DFT results

r2SCAN+rVV10 gives the band of the O-H stretch of OH bonded to Hf and Si (one mode per cell) at the reacting site before the step O-HfCl2(OH)* + H2O → O-HfCl(OH)2* + HCl (earlier: HfCl4 binds at O-H and loses Cl as HCl, then H2O replaces the grafted group's Cl with OH, releasing HCl) on α-cristobalite SiO2(101) with a single-silanol density of 4.9 nm⁻² (computational cell 1.6 nm² in area) a mean length of the stretching bonds of 0.969 Å and a Cartesian force constant between the bond's two atoms (along the bond) of 46.4 eV/Å².